Calculated properties

ordered Ge0.5Si0.5C in P-6m2; GLLB-SC; calculated band gap 3.25 eV
W2TiVO8 in Pmmm, biaxially strained by -3% in the (001) plane; PW91 (remark: doubtful); calculated band gap 0.00 eV